* Pb₂NbTiO₆ (space group #99): DFT (PBEsol) formation energy per atom -2.26 eV/atom
* Sr2AlTaO6 (space group P4/mmm): SevenNet-l3i5+D3(BJ) (machine-learned potential) formation energy per atom -3.12 eV/atom
* GeSi₄C (space group #156): DFT (PBEsol) formation energy per atom 0.30 eV/atom
* CaMgO₂ (space group #74): revPBE+D3(BJ) (remark: doubtful: it includes the strain energy of another functional's geometry) formation energy per atom -2.74 eV/atom